{"formula": "BaPt2P", "sg": "I41/amd", "xc": "r2SCAN+rVV10", "net moment [μB per atom]": 0.00}
{"formula": "HfTa2ON4", "sg": "Cmcm", "xc": "r²SCAN", "net moment [μB per atom]": 0.00}
{"formula": "Mg3Sn", "sg": "Pm-3m", "xc": "r²SCAN", "net moment [μB per atom]": 0.00}
{"formula": "HgCd2ZnSb4", "sg": "Pc", "xc": "r²SCAN", "net moment [μB per atom]": 0.00}
{"formula": "Sc(C2H3O3N2)(OH)F", "sg": "P21", "xc": "HSE", "net moment [μB per atom]": 0.00}
{"formula": "Co2Fe4TeSe5", "sg": "Pm", "xc": "r²SCAN", "net moment [μB per atom]": 0.00}
{"formula": "Si2Te3", "sg": "C2/c", "xc": "HSE", "net moment [μB per atom]": 0.00}
{"formula": "BaMnO3", "sg": "Pnma", "xc": "HSE", "net moment [μB per atom]": 0.00}
{"formula": "Ti8Ta5N15", "sg": "P-1", "xc": "r²SCAN", "net moment [μB per atom]": 0.00}
{"formula": "MgBe3Ge4S8Cl8", "sg": "Cc", "xc": "r²SCAN", "net moment [μB per atom]": 0.00}
{"formula": "YHf3O3N3", "sg": "R-3", "xc": "r²SCAN", "net moment [μB per atom]": 0.00}
{"formula": "Y2Cu2O5", "sg": "P-62m", "xc": "r2SCAN+U", "net moment [μB per atom]": 0.00}